Computed values

r2SCAN meta-GGA predicts that Li2GeO3 (lithium metagermanate) (space group #12) has a shallow-donor binding energy in the hydrogenic effective-mass approximation of 55.85 meV, an effective Bohr radius of a hydrogenic donor of 9.3 Å and a total (electronic + ionic) dielectric constant ε0 for screening of a point charge of 13.8.
PET-MAD corrected by r2SCAN, by classical dynamics gives CsBi3F10 (space group #225) (element: F, temperature: 800, vacancies: 0) an Arrhenius barrier E_act for F diffusion in the ideal crystal, by MD with a DFT-corrected force field of 0.59 eV.
r2SCAN meta-GGA gives UAl3Si (space group #65) a maximum atomic magnetic moment μ_max of 2.00 μ_B and an energy gain of the FM state over the most stable alternative spin configuration of -86 meV per magnetic atom.
r2SCAN meta-GGA gives SrTiF6 (space group R-3m) a net magnetic moment μ of 0.00 μB/atom.
r2SCAN meta-GGA predicts that NaOH (sodium hydroxide) (space group #36) has a D_calc of 2.26 g/cm^3, a formation energy ΔEcp relative to the most competing phases of -136 meV/atom and a cohesive energy of 3.52 eV atom⁻¹. Measurements on NaOH (Cmcm) find a density of 2.03 g/cm³ and a cohesive energy of 999.75 kJ/mol, or 3.4539 eV per atom (298 K).
r2SCAN meta-GGA predicts that a H interstitial defect (H_i) in Pr2ThPt2 (space group #148) (remark: 4f moments left out) has a binding energy of a single interstitial H atom of 0.99 eV, a ΔV_rel(H_i) of -1.5 Å³ and a change in total magnetic moment of the cell on adding one H atom of 0.00 μ_B.
VASP (PBEsol, Makov-Payne) predicts that three-coordinate oxygen vacancy neighboring silicon in HfO2 at a relative chemical potential Δμ(O) of −3 eV (remark: Fermi level 2 eV below the conduction edge) has a ΔE_form of 3.01 eV.
r2SCAN+U gives CaFeO3 (space group Pnma) a D_calc of 4.46 g/cm^3, a formation energy ΔEcp relative to the most competing phases of -18 meV/atom and a DOS(EF) of 0.06 per eV per atom.